First-principles data

According to r2SCAN meta-GGA, orthorhombic CuS (#63) has an ε″ (interband, 0.5 eV) of 12, an ε″ (interband, 0.75 eV) of 3.3, an ε″ (interband, 1 eV) of 3.7, an ε″ (interband, 1.25 eV) of 3.1, an ε″ (interband, 1.5 eV) of 2.9 and an ε″ (interband, 2 eV) of 1.5.
At the r2SCAN meta-GGA level, MgIr<sub>2</sub>Ge (#225) shows an ε″ (interband, 3 eV) of 17 and an ε″ (interband, 5 eV) of 8.6.
According to r2SCAN meta-GGA, Ag<sub>4</sub>Zn<sub>2</sub>Ga<sub>5</sub> (#12) has an ε″ (interband, 3 eV) of 9.5 and an ε″ (interband, 5 eV) of 3.2.
At the r2SCAN meta-GGA level, Er<sub>2</sub>Zn<sub>17</sub> (#166) shows an ε″ (interband, 0.5 eV) of 95, an ε″ (interband, 0.75 eV) of 69, an ε″ (interband, 1 eV) of 43, an ε″ (interband, 1.25 eV) of 30, an ε″ (interband, 1.5 eV) of 29 and an ε″ (interband, 2 eV) of 27.
According to r2SCAN meta-GGA, MoRh<sub>5</sub>Ga<sub>4</sub> (#123) has an ε″ (interband, 3 eV) of 16 and an ε″ (interband, 5 eV) of 6.6.
According to r2SCAN meta-GGA, LiY<sub>6</sub>Al<sub>5</sub> (#65) has an ε″ (interband, 3 eV) of 14 and an ε″ (interband, 5 eV) of 4.3.
At the r2SCAN meta-GGA level, Fe<sub>5</sub>Co (#123) shows an ε″ (interband, 0.5 eV) of 21, an ε″ (interband, 0.75 eV) of 18, an ε″ (interband, 1 eV) of 19, an ε″ (interband, 1.25 eV) of 20, an ε″ (interband, 1.5 eV) of 21 and an ε″ (interband, 2 eV) of 19.
At the r2SCAN meta-GGA level, Mo<sub>2</sub>AsP (#44) shows an ε″ (interband, 3 eV) of 13 and an ε″ (interband, 5 eV) of 15.
According to r2SCAN meta-GGA, La<sub>5</sub>Ni<sub>2</sub>Pd<sub>5</sub> (#12) has an ε″ (interband, 0.5 eV) of 70, an ε″ (interband, 0.75 eV) of 37, an ε″ (interband, 1 eV) of 28, an ε″ (interband, 1.25 eV) of 24, an ε″ (interband, 1.5 eV) of 24 and an ε″ (interband, 2 eV) of 17.
At the r2SCAN meta-GGA level, Zr<sub>6</sub>C<sub>2</sub>NS<sub>3</sub> (#12) shows an ε″ (interband, 3 eV) of 11 and an ε″ (interband, 5 eV) of 8.1.
At the r2SCAN meta-GGA level, Sc4Rh2ZnGa (R-3m) shows an ε″ (interband, 0.5 eV) of 57, an ε″ (interband, 0.75 eV) of 56, an ε″ (interband, 1 eV) of 25, an ε″ (interband, 1.25 eV) of 11, an ε″ (interband, 1.5 eV) of 6.7 and an ε″ (interband, 2 eV) of 6.2.
According to r2SCAN meta-GGA, NaPd3O4 (Pm-3n) has an ε″ (interband, 0.5 eV) of 30, an ε″ (interband, 0.75 eV) of 20, an ε″ (interband, 1 eV) of 8.2, an ε″ (interband, 1.25 eV) of 4.7, an ε″ (interband, 1.5 eV) of 8.6 and an ε″ (interband, 2 eV) of 11.